Ru2WTi (P4/mmm), +3% biaxial strain in the (001) plane / GGA-PBEsol / atomic volume: 14.7 Å³ per atom
GaInPSb (P3m1) / GGA-PBE / atomic volume: 28.1 Å³ per atom